According to LAK, Hf2W2C3Si (space group P63/mmc) has a mean density of states in a window of roughly ±0.4 eV centred on EF of 0.329 states/eV per atom.
At the DFT (PBEsol) level, Te incorporated on the Se sublattice (2-fold site) in a sheet of WSnS2Se2 (25% Te) shows a mean density of states in a window of roughly ±0.4 eV centred on EF of 0.389 states/eV per atom.
At the r2SCAN meta-GGA level, a neutral S vacancy (next to 1 Ta and 2 Zr) in ZrTa2MoS8 (space group Pmm2) (24-atom cell) (remark: doubtful: the cells may be in different spin or electronic states, so their differences needn't come from the stated change) shows a mean density of states in a window of roughly ±0.4 eV centred on EF of 0.386 states/eV per atom.
At the r2SCAN meta-GGA level, TiCu3 (space group P63/mmc) shows a mean density of states in a window of roughly ±0.4 eV centred on EF of 0.880 states/eV per atom.
At the vdW-DF2 level, CaTiSb2 (space group R3m) shows a mean density of states in a window of roughly ±0.4 eV centred on EF of 0.556 states/eV per atom.
According to rev-vdW-DF2, Au incorporated on the Pd sublattice in PdSn4 (space group C2/m) (1 in 6) has a mean density of states in a window of roughly ±0.4 eV centred on EF of 0.442 states/eV per atom.
According to mBEEF, O substituting for S (site 1 of 2) in TaS2 (space group R-3m) (1 in 16) has a mean density of states in a window of roughly ±0.4 eV centred on EF of 0.449 states/eV per atom.
According to DFT (PBEsol), a neutral Sr-on-Rh antisite (site 3 of 3) in Sr2Rh4NiSb3 (space group P-4m2) (30-atom cell) has a mean density of states in a window of roughly ±0.4 eV centred on EF of 0.720 states/eV per atom and a maximum local spin moment of 0.000 μ_B.
According to r2SCAN+D3(BJ), Sn at a substitutional site in hcp Mg (space group P63/mmc) (1 in 36) has a mean density of states in a window of roughly ±0.4 eV centred on EF of 0.348 states/eV per atom.
According to TM, In substituting for Pd in TiPt9Pd2 (space group P4/mmm) (1 in 4) has a mean density of states in a window of roughly ±0.4 eV centred on EF of 1.000 states/eV per atom.
At the rVV10 level, a neutral Hf interstitial in Hf2Zr2TaSe10 (space group P-3m1) (45-atom cell) shows a mean density of states in a window of roughly ±0.4 eV centred on EF of 0.373 states/eV per atom.
According to r2SCAN meta-GGA, ZnCo11Al6Si12 (space group P31m) has a mean density of states in a window of roughly ±0.4 eV centred on EF of 0.228 states/eV per atom.
At the DFT (PBEsol) level, Zn incorporated on the Cu sublattice in ScTiCu4GaAl (space group P4/mmm) (1 in 16) shows a mean density of states in a window of roughly ±0.4 eV centred on EF of 0.319 states/eV per atom.
At the DFT (PBEsol) level, the neutral Si vacancy (site 2 of 3) in ordered Sn0.375Ge0.25Si0.375 (space group P3m1) (32-atom cell) shows a mean density of states in a window of roughly ±0.4 eV centred on EF of 0.248 states/eV per atom.
At the HSE06 hybrid DFT level, S incorporated on the P sublattice in Ti4CP2N (space group P-3m1) (1 in 8) shows a mean density of states in a window of roughly ±0.4 eV centred on EF of 0.286 states/eV per atom.
At the rVV10 level, a neutral S vacancy (site 3 of 6) in SnPtS3Te (space group Cm) (24-atom cell) shows a mean density of states in a window of roughly ±0.4 eV centred on EF of 0.229 states/eV per atom.
At the HSE06 hybrid DFT level, Sr2Au (space group I4/mcm) shows a mean density of states in a window of roughly ±0.4 eV centred on EF of 0.635 states/eV per atom.
At the optB86b-vdW level, Fe11Si5 (space group Pm-3m) shows a mean density of states in a window of roughly ±0.4 eV centred on EF of 0.775 states/eV per atom and a maximum local spin moment of 2.526 μ_B.
At the MGGAC level, a neutral Hf vacancy (site 2 of 4) in Hf4TaC3N2 (space group Cm) (30-atom cell) shows a mean density of states in a window of roughly ±0.4 eV centred on EF of 0.177 states/eV per atom.
At the MS-B86bl level, Ta8Ir8Al15Pb (space group I4mm) shows a mean density of states in a window of roughly ±0.4 eV centred on EF of 0.289 states/eV per atom.
According to DFT-LDA, Ge incorporated on the Ni sublattice in Zr3NiO (space group Cmcm) (1 in 6) has a mean density of states in a window of roughly ±0.4 eV centred on EF of 0.733 states/eV per atom.
According to WC, RuPtCuAl (space group Pmmm) has a mean density of states in a window of roughly ±0.4 eV centred on EF of 0.737 states/eV per atom.
At the HSE06 hybrid DFT level, C incorporated on the N sublattice in Hf4InGaN2 (space group P-6m2) (1 in 8) shows a mean density of states in a window of roughly ±0.4 eV centred on EF of 0.271 states/eV per atom.
At the HSE06 hybrid DFT level, S incorporated on the N sublattice (site 1 of 3) in Hf2Zr4CN5 (space group Pmmm) (1 in 20) shows a mean density of states in a window of roughly ±0.4 eV centred on EF of 0.275 states/eV per atom.
At the r2SCAN meta-GGA level, ScPdSi (space group P31m) shows a mean density of states in a window of roughly ±0.4 eV centred on EF of 0.492 states/eV per atom.
At the DFT (PBEsol) level, Pt substituting for Pd (next to 5 Al and 7 Pd) in Pd5Al3 (space group Pbam) (1 in 20) shows a mean density of states in a window of roughly ±0.4 eV centred on EF of 0.326 states/eV per atom.
According to DFT-LDA, Fe incorporated on the Ir sublattice in UIr3B2 (space group P6/mmm) (1 in 18) has a mean density of states in a window of roughly ±0.4 eV centred on EF of 1.191 states/eV per atom, a spin polarisation in the vicinity of the Fermi level of 56.76 %, a net μ_spin per cell of 10.79 μ_B and a maximum local spin moment of 1.768 μ_B.
At the r2SCAN+rVV10 level, Ta incorporated on the Ti sublattice (15-fold site) in Ti2Nb4Co7 (space group R3m) (1 in 8) shows a mean density of states in a window of roughly ±0.4 eV centred on EF of 1.064 states/eV per atom, a spin polarisation in the vicinity of the Fermi level of -5.41 %, a net μ_spin per cell of 36.27 μ_B and a maximum local spin moment of 1.838 μ_B.
At the r2SCAN meta-GGA level, the neutral Ru vacancy in ScRu2Ge2 (space group I4/mmm) (25-atom cell) shows a mean density of states in a window of roughly ±0.4 eV centred on EF of 0.566 states/eV per atom.
At the optB88-vdW level, Ca substituting for Mg (next to 12 Cu, 1 In and 3 Mg) in Mg3Cu8In (space group P3m1) (1 in 9) shows a mean density of states in a window of roughly ±0.4 eV centred on EF of 0.363 states/eV per atom.
At the AM05 level, Sn incorporated on the Al sublattice (site 2 of 5) in RuPt2Ni2Al5 (space group P4mm) (10% Sn) shows a mean density of states in a window of roughly ±0.4 eV centred on EF of 0.396 states/eV per atom.
According to r2SCAN meta-GGA, In7Sn3 (space group P63mc) (remark: doubtful: it relaxed to a cell whose proportions differ from the given one's by over 8%) has a mean density of states in a window of roughly ±0.4 eV centred on EF of 0.467 states/eV per atom.